Calculated properties

tetragonal V2Pd [#129], at 6 GPa | r2SCAN meta-GGA (remark: without LO-TO splitting) | highest Γ-point phonon frequency: 346 cm-1